Q: What does DFT-r2SCAN give for Am2LiO3 (Immm, #71)?
A: The formation energy is -2.8 eV per atom.

Task: estimate the r2SCAN+U result for LiMnCr2F8 (Cmm2).
Answer: formation energy -3.0 eV per atom